Simulation summary

Within DFT-LDA, Li9SiGe2 [Immm, orthorhombic] is found to have a ΔE_f of -0.35 eV per atom.

PdFr2Br6 [Fm-3m, cubic] was studied in hybrid DFT (HSE06), where its ΔE_f equals -1.14 eV per atom.

Within revTPSS, Pd3RuSiGe3 [Pm, monoclinic] (remark: doubtful: it includes the strain energy of another functional's geometry) is found to have a ΔE_f of -0.51 eV per atom.

Within DFT (PBEsol), SnPdMgLi [F-43m, cubic] is found to have a ΔE_f of -0.61 eV per atom.

VNbO4 [Pmc21, orthorhombic] was studied in DFT (PBEsol), where its ΔE_f equals -2.47 eV per atom.

RhLaNP [P4/nmm, tetragonal] was studied in DFT (r2SCAN), where its ΔE_f equals -1.42 eV per atom.

ZrHfLaKO6 [Cm, monoclinic] was studied in DFT (r2SCAN), where its ΔE_f equals -3.43 eV per atom.

Within DFT (r2SCAN), ordered Sr1.5Ca0.5Zn [P4mm, tetragonal] is found to have a ΔE_f of -0.13 eV per atom.

ordered Hf0.5Zr1.5Al [P-3m1, trigonal] was studied in DFT (r2SCAN), where its ΔE_f equals -0.38 eV per atom.

Within DFT (r2SCAN), Al4NiCo2Rh [R-3m, rhombohedral] is found to have a ΔE_f of -0.72 eV per atom.

AgAu5In4Sb4 [P-1] was studied in vdW-DF-C09 (remark: doubtful: it includes the strain energy of another functional's geometry), where its ΔE_f equals -0.02 eV per atom.

Within hybrid DFT (HSE06), RuCu7V [Imm2, orthorhombic] (remark: doubtful: it includes the strain energy of another functional's geometry) is found to have a ΔE_f of 0.12 eV per atom.